First-principles data

the (11-20) Mg3MoO6 surface in R3 was studied in r²SCAN+rVV10 (remark: from the mean of two faces 0.3 eV apart; a learned potential puts a cut that couldn't be used 0.39 J/m² lower), where its EA (semi-local DFT) equals 4.92 eV and its ionization potential (semilocal DFT) equals 7.74 eV.
the (001) K2GeAs2 surface in Ibam was studied in r²SCAN+rVV10 (remark: from the mean of two faces 0.7 eV apart), where its ionization potential (semilocal DFT) equals 3.92 eV and its EA (semi-local DFT) equals 2.81 eV.
Within r2SCAN, CuAu3 in I4/mmm is found to have a density ρ of 16.82 g/cc, an energy above the convex hull of competing phases of 17 meV/atom, an E_coh per atom of 3.56 eV per atom and a D(EF) of 0.26 per eV per atom.
Within r²SCAN+rVV10, CuAlTeS in Cc is found to have an electron effective mass m* of 0.46 mₑ.
SrLaPt in Pmmn was studied in r2SCAN, where its formation energy per atom equals -0.9 eV per atom.
Within r²SCAN+rVV10, with faces that a learned potential relaxed and DFT didn't, MgAuZn in Cmcm is found to have an E_form of a 5 nm particle from MLFF-relaxed slabs not re-relaxed in DFT of -0.242 eV per atom.
Within the study of adsorption in HSE06 (starting from r²SCAN+rVV10's structures), the (010) Ag3AsSe4 surface in Pmn21 is found to have a ΔE_O* (HSE06) of 2.57 eV, a ΔE_S* (HSE06) of 1.06 eV and a HSE06 adsorption energy of O relative to that of S of 1.51 eV.
the (010) Nb5Pd surface in Cmmm was studied in the study of adsorption in HSE06+D4 (starting from r²SCAN's structures), where its HSE06-D4 Ead of H equals -1.19 eV.